First-principles data

r2SCAN meta-GGA gives SrPtAs [P63/mmc] a volume of 23.7 Å³ per atom. GFN1-xTB (tight binding) gives a neutral lithium vacancy in tetragonal Ti₂LiO₄ [I4₁/amd] (28-atom cell) a density of states within about 0.4 eV of the Fermi level of 0.424 states/eV per atom. DFT-LDA predicts that a sheet of Sn4PbGe3Se8 (remark: doubtful) has an energy of mixing from SnGeSe2 and SnPbSe2 as such sheets of -1.729 meV/atom. DFT (PBE) gives a neutral antimony vacancy in NaCl-type ScSb (32-atom cell, Sb-rich) a defect formation energy of 2.86 eV. vdW-DF gives hexagonal NbMoSe₄ [P6̄m2] a density of states within about 0.4 eV of the Fermi level of 0.415 states/eV per atom. MACE-MPA-0 (machine-learned potential) gives tetragonal YOH [P4/nmm] a volume of 12.6 Å³ per atom. DFT (PBEsol) predicts that the (112̄0) surface of rhombohedral Si₅CGe₄ [R3m] (5.6 Å film) has a surface energy of 0.83 J/m². PBE+D3(BJ) gives a 2D sheet of 3R-GaSe (3 layers) an electron affinity of 4.07 eV. When GaSe (phase not stated) is measured, the electron affinity is 3.35 eV. DFT (PBE) gives a sheet of SnPtS4 [C2/m] (1 layer) (remark: doubtful: it includes the strain energy of another functional's geometry) an energy of formation of -0.38 eV per atom. DFT-LDA gives a neutral Nb vacancy in TaNbC2 [P4/mmm] (32-atom cell) a density of states within about 0.4 eV of the Fermi level of 0.325 states/eV per atom. PBEsol+D3 predicts that the (100) surface of GaAlP2 [P-4m2] (5.8 Å film) has an electron affinity of 5.14 eV. DFT-LDA predicts that the (100) surface of BiCuSeO [P4/nmm] (3.9 Å film) has a mean distance to the nearest neighbour of 2.196 Å, a distance between the film's outermost nuclei of 2.071 Å and a shortest distance between two atoms of 2.081 Å. DFT (PBEsol) gives a 2D sheet of As₂S₃ an electron affinity of 3.41 eV. WC predicts that the (100) surface of MgCd4S4Te [I-4m2] (6.4 Å film) has an electron affinity of 3.81 eV. DFT (PBE) gives a neutral S vacancy (site 4 of 4) in TaW3S8 [Pmm2] (24-atom cell) a density of states within about 0.4 eV of the Fermi level of 0.257 states/eV per atom. MACE-MPA-0+D3(BJ) (machine-learned potential) predicts that a sulfur atom occupying an oxygen lattice site (site 2 of 5) in monoclinic Zn₃Cd₂O₅ [Cm] (1 in 15) has a substitution energy of 1.47 eV. PET-OMat-S (machine-learned potential) gives orthorhombic Al₂Sc₃YN₆ [Pmm2] a highest zone-centre vibration of the computed cell of 705.9 cm⁻¹. MACE-MPA-0 (machine-learned potential) gives the (100) surface of δ-Ni₃Nb (8.5 Å film) a surface energy of 2.20 J/m². DFT-LDA predicts that a hafnium atom occupying a zirconium lattice site in hexagonal ZrCl₃ [P6₃/mcm] (1 in 6) (remark: doubtful) has a density of states within about 0.4 eV of the Fermi level of 0.294 states/eV per atom. RPBE gives Pt substituting for Mn in MnVO4 [Cmmm] (1 in 4) (remark: doubtful: it includes the strain energy of another functional's geometry) a substitution energy of 3.69 eV. vdW-DF-C09 gives Cu2AlGaSe4 [I-4] a volume of 22.1 Å³ per atom. PBE+D3(BJ) gives trigonal W₂S₃Se [P3̄m1] a lattice constant a of 3.184 Å and a lattice constant c of 24.61 Å. WC gives a 2D sheet of HfSeTe a density of states within about 0.4 eV of the Fermi level of 0.218 states/eV per atom. DFT (PBE) predicts that the (110) surface of LiPS3 [C2/m] (16.9 Å film) has an ionization potential of 6.43 eV.